{"compound": "beta-magnesium silicide", "method": "PBE0", "computed min. direct gap [eV]": 3.258, "expt.": "smallest direct gap = 2.17 eV"}
{"compound": "2H-SiC", "space_group": "P63mc", "system": "+1.5% biaxial strain in the (0001) plane", "method": "GW (G0W0@PBE)", "computed min. direct gap [eV]": 4.777, "expt.": "unstrained SiC (3C, F-43m): smallest direct gap = 6.0 eV (298 K)"}